At the AM05 level, In2Sb4O8BrCl (I4/mmm) shows a hole mass (harmonic mean over directions) of 0.687 m_e.